Task: estimate the PBEsol result for YZn4Zr (F-43m) (fixed YZrAl4 cell).
Answer: lowest optical phonon at the zone centre (negative if imaginary) 93.28 cm⁻¹

Task: estimate the SevenNet-l3i5+D3(BJ) (machine-learned potential) result for BiF2S2Sb (Pmn2_1).
Answer: lowest optical phonon at the zone centre (negative if imaginary) -131.5 cm⁻¹